an extra In atom in amorphous TiN (relaxed from the largest voids, mean over sites) was studied in r2SCAN meta-GGA (remark: this method missed its lab check; a learned potential made the glass; other atoms move most in some hops; the glass settled further at some sites; single hops understate the barrier to diffusion), where its minimum single-hop barrier equals 2.83 eV and its E_sol at the saddle point of the easiest hop, referenced to bulk In equals 4.13 eV.

Mo interstitial in a-Ru46W28N26 (relaxed from the largest voids, mean over sites) was studied in r2SCAN meta-GGA (remark: this method missed its lab check; a learned potential made the glass; other atoms move most in some hops; some hops don't start from their lowest state; single hops understate the barrier to diffusion), where its minimum single-hop barrier equals 1.19 eV and its E_sol at the saddle point of the easiest hop, referenced to bulk Mo equals 1.46 eV.

Ag interstitial in a-Ti37Al27C36 (relaxed from the largest voids, mean over sites) was studied in PBEsol on r2SCAN geometries (remark: the same calculation in r2SCAN missed its lab check; a learned potential made the glass; the glass settled further at some sites; single hops understate the barrier to diffusion), where its minimum single-hop barrier equals 0.85 eV and its E_sol at the saddle point of the easiest hop, referenced to bulk Ag equals 1.42 eV.

Ag interstitial in a-TiSi (relaxed from the largest voids, mean over sites) was studied in PBEsol on r2SCAN geometries (remark: the same calculation in r2SCAN missed its lab check; a learned potential made the glass; other atoms move most in some hops; single hops understate the barrier to diffusion), where its minimum single-hop barrier equals 0.99 eV and its E_sol at the saddle point of the easiest hop, referenced to bulk Ag equals 2.07 eV.